Within EAM (force field), AuCu4 in Immm, No. 71 is found to have an incompressibility of 187 GPa.
Within PBEsol, Nb8Sn in I4/mmm, No. 139 is found to have an incompressibility of 172 GPa.
ordered MoS0.5Te1.5 in Pmn2_1, No. 31 was studied in r2SCAN+rVV10, where its incompressibility equals 41 GPa.
Bi3Sb2Te2 in C2/m, No. 12 was studied in PET-MAD-S 1.6 (machine-learned potential), where its incompressibility equals 27 GPa.
ordered Cs0.2Rb0.8F in C2/m, No. 12 was studied in PET-MAD-S 1.6 (machine-learned potential), where its incompressibility equals 29 GPa.
MgHgZn2Se2S2 in Cm was studied in PBEsol, where its incompressibility equals 60 GPa.
Within PET-OMat-S (machine-learned potential), MnFe4Ni2Ga in Amm2, No. 38 is found to have an incompressibility of 179 GPa.
Within EAM (force field), CuPdAu7 in P312, No. 149 is found to have an incompressibility of 168 GPa.
Within MACE-MPA-0 (machine-learned potential), Sc4InAl3N8 in R3m, No. 160 is found to have an incompressibility of 215 GPa.
Within EAM (force field), Ni8Au3 in C2/m, No. 12 is found to have an incompressibility of 142 GPa.
Within MACE-MPA-0+D3(BJ) (machine-learned potential), NaLiScSbS4 in P2/m, No. 10 is found to have an incompressibility of 53 GPa.
Within PBEsol, La2Pd6Sn in P-3m1, No. 164 is found to have an incompressibility of 117 GPa.
ordered Cs0.25K0.75Au in Im-3m, No. 229 was studied in AM05, where its incompressibility equals 15 GPa.
Within PBEsol, Ba3Ga2 in C2/c, No. 15 is found to have an incompressibility of 23 GPa.
Mo4N3 in Imm2, No. 44 was studied in PET-MAD-S 1.6 (machine-learned potential), where its incompressibility equals 287 GPa.
Mo2W2Cr9 in R3m was studied in PET-OMat-S (machine-learned potential), where its incompressibility equals 236 GPa.
Ba2HfNbO6 in Fm-3m, No. 225 was studied in PBEsol, where its incompressibility equals 180 GPa.
Ca3PBr3 in Pm-3m was studied in HSE06, where its incompressibility equals 39 GPa.
CaMgCu2P2 in P-3m1, No. 164 was studied in PBEsol, where its incompressibility equals 85 GPa.
Cs2Br2ClF3 in P3m1 was studied in SevenNet-l3i5+D3(BJ) (machine-learned potential) (remark: doubtful: it relaxed to a cell whose proportions differ from the given one's by over 8%), where its incompressibility equals 10 GPa.
K2MnHgCl6 in P-1 was studied in PBEsol (remark: not the ground state), where its incompressibility equals 33 GPa.
LiRaAgAs2 in F222 was studied in PET-MAD-S 1.6 (machine-learned potential), where its incompressibility equals 51 GPa.
BaCaSb in P4/nmm, No. 129 was studied in MACE-MPA-0 (machine-learned potential), where its incompressibility equals 25 GPa.
Within rVV10, Bi2SSe2 in C2/m, No. 12 is found to have an incompressibility of 38 GPa.
Within PET-OMat-S (machine-learned potential), PuAl4 in Imma, No. 74 (remark: not the ground state) is found to have an incompressibility of 74 GPa.
Within MACE-MPA-0+D3(BJ) (machine-learned potential), In7GaSe8 in Cm is found to have an incompressibility of 28 GPa.
Within PBEsol, YScSi3Ge3 in C2/m is found to have an incompressibility of 91 GPa.
La5NS4 in I4/mmm, No. 139 was studied in PBEsol, where its incompressibility equals 91 GPa.
Within SevenNet-l3i5 (machine-learned potential), BaMn2Bi2 in P2_1/m, No. 11 (remark: not the ground state; doubtful: it relaxed to a cell whose proportions differ from the given one's by over 8%) is found to have an incompressibility of 25 GPa.
TaNbS5 in C2, No. 5 was studied in PET-OMAD-S (machine-learned potential), where its incompressibility equals 41 GPa.
Within PBEsol, Ti5V3N2 in I4/mmm, No. 139 is found to have an incompressibility of 196 GPa.
SrPd4Si2 in P4_2/mnm, No. 136 was studied in PET-OMAD-S (machine-learned potential), where its incompressibility equals 136 GPa.